DFT results

When an O atom (bonded to 3 In; 2.95 Å from the defect) at an O vacancy holding one H (charge -1; as H on metal; the missing O was bonded to 4 In; nearest metals In at 1.9 Å, In at 2.0 Å, In at 2.5 Å, In at 2.7 Å and Ga at 3.6 Å) in a-InGaZnO₄ (low density, 5.53 g/cc) is calculated with DFT (r2SCAN) (remark: such values missed their lab check; a learned potential made the glass; metals trap two of the electrons, and in HSE06 such forms are almost never as stable as charge +1; includes a lasting rearrangement of the glass), the ¹⁷O quadrupolar coupling constant C_Q is 3.58 MHz and the asymmetry parameter of the nuclear quadrupole interaction is 0.52.